First-principles data

[HSE06] Sr2PuRuO6 (I4/m): computed E_gap = 1.51 eV
[r2SCAN+rVV10] thallium bromide (R-3): computed E_gap = 2.54 eV; vs expt.: TlBr (cubic, Pm-3m): band gap 2.68 eV (298 K)